DFT results

Within r2SCAN+rVV10, TiO₂(100) (P4₂/mnm)/orthorhombic AlTaO₄(001), fit 2 is found to have an ideal work of separation of 2.54 J/m2, a minimum distance across the interface d_min of 1.88 Å and a potential step due to the interface dipole of 0.153 eV.